TiNbPd [P-3m1] by r2SCAN => interband ε2 at 3 eV 18, interband ε2 at 5 eV 9.1
Ca2Mo3O8 [P-1] by r2SCAN+U shifted to the HSE06 gap => calculated absorption onset relative to the band gap 0.27 eV, direct absorption edge (α = 10 μm⁻¹) 3.89 eV, optical absorption coefficient for vertical transitions at a wavelength of 589 nm 4.8 per μm, ideal solar conversion efficiency of a 0.5 micron thick PV cell without phonon-assisted absorption 21.1 %
Li4ZnTeO6 [C2] by r2SCAN => electron effective mass at 8° from [101] 0.53 m₀, conduction-band effective mass along b 0.58 m₀, electron effective mass at 8° from [10−1] 0.67 m₀
K2UB2O7 [C2/c] by r2SCAN => electron occupation of the 3p subshell per potassium atom 6.0, centre of gravity of the occupied K 3p states with respect to the top of the valence band -11.24 eV, electron occupation of the 6d subshell per uranium atom 1.7, centre of gravity of the occupied U 6d states with respect to the top of the valence band -3.30 eV, electron occupation of the 5f subshell per uranium atom 2.5, centre of gravity of the occupied U 5f states with respect to the top of the valence band -1.67 eV
C8H5NO2 [P-1] by r2SCAN+rVV10 => elastic modulus c24 -3.0 GPa, elastic modulus c25 -6.2 GPa, elastic modulus c26 3.2 GPa, elastic modulus c34 -9.7 GPa, elastic modulus c35 -8.7 GPa, elastic modulus c36 4.3 GPa
RbNiCrF6 [P312] by r2SCAN+U => energy above the convex hull 17 meV/atom, crystallographic density Dx 3.54 g/cc
CrMnP [Pnma] by r2SCAN => absolute value of eQV_zz/h at the manganese nucleus 21.8 MHz, frequency of the uppermost Mn NQR line 6.44 MHz, EFG tensor eigenvalue Vzz for P 2.86 ×10²¹ V/m², phosphorus electric field gradient (EFG) asymmetry parameter 0.56
TiFe2Al5 [I4/mmm] by r2SCAN => mean Ti Bader volume 12.1 Å^3, mean Fe Bader volume 16.8 Å^3, mean Al Bader volume 13.4 Å^3
K2ZrSe3 [Cmcm] by r2SCAN + SOC => valence-band spin-splitting energy 0.00 meV, valence-band spin-splitting strength αv 0.00 eV Å, spin splitting of the conduction band 0.00 meV, spin-splitting parameter α of the conduction band 0.00 eV Å
Sc2ZrNiIr2Al3 [Amm2] by r2SCAN => interband ε2 at 0.5 eV 61, interband ε2 at 0.75 eV 41, interband ε2 at 1 eV 33, interband ε2 at 1.25 eV 29, interband ε2 at 1.5 eV 23, interband ε2 at 2 eV 21
CaPd3Si2 [Imma] by HSE06 => calculated Eg 0.00 eV
Y2Pt3CuGe4 [P-4m2] by r2SCAN => width of the hyperbolic region 0.00 eV, mean ε2 over 800–2500 nm (interband only, no Drude term) 27